Simulation summary

trigonal barium disilicide (+0.75% equibiaxial strain in (0001)) was studied in r²SCAN, where its computed energy band gap equals 0.0 eV. Experimentally, unstrained BaSi2 (phase not stated) has a band gap of 1.3 eV (approximate value).
Within HSE06, CdSn2Se2Te (P3m1) is found to have a computed energy band gap of 0.0 eV.
Sc3P2Se (Immm) (on the lattice of Sc3As2Se) was studied in HSE06, where its computed energy band gap equals 0.0 eV.
FrAgS (Cmcm) was studied in r²SCAN, where its computed energy band gap equals 2.1 eV.